{"compound": "Ti2Rh2AsP", "space_group": "P-4m2", "method": "RPA@r2SCAN", "alloy formation enthalpy from the F-43m parent compounds TiRhAs and TiRhP [meV per atom]": 2.693}